Simulation summary

Ta at the Σ3 symmetric tilt boundary with (111) boundary plane and [1-10] tilt axis in fcc Cu, 1 solute atom per 0.66 nm²
functional: r²SCAN
remark: this method missed its lab check
minimum segregation energy over all sites, relative to a substitutional site in bulk Cu (negative if bound): -0.01 eV

manganese at the coincidence-lattice interface of copper (111) with the nitrogen-terminated (111) face of TiN, one solute per 0.66 nm² of interface, lattice-matched at 4:3 surface cells with a 30° twist, mismatch strain of -2.4% and -2.4% taken up by TiN
functional: RPBE
remark: not checked against measurements; an idealized interface, with no sites tried inside the TiN
minimum segregation energy over all sites, relative to a substitutional site in bulk Cu (negative if bound): -0.78 eV